First-principles data

amorphous InGaZnO4 of low density (5.53 g/cm³), Ga atom (bonded to 4 O; 3.88 Å from the defect) at an O vacancy (charge 0; the missing O was bonded to 2 Ga and 2 Zn; nearest metals Ga at 1.2 Å, Zn at 1.8 Å, Zn at 1.9 Å, Ga at 2.6 Å and Ga at 2.9 Å)
functional: r2SCAN
remark: such values missed their lab check; a learned potential made the glass
C_Q (e²qQ/h) of ⁷¹Ga: -7.5 MHz
EFG asymmetry parameter η: 0.64